Simulation summary

| Formula | Symmetry | System | Method | Remark | Defect formation energy [eV] |
|---|---|---|---|---|---|
| Cd2AsP3 | C2, #5 | neutral missing P atom (V_P) (next to 2 P), 24-site supercell, all Δμ = 0 relative to the elemental phases | DFT-LDA | doubtful: it includes the strain energy of another functional's geometry | 2.14 |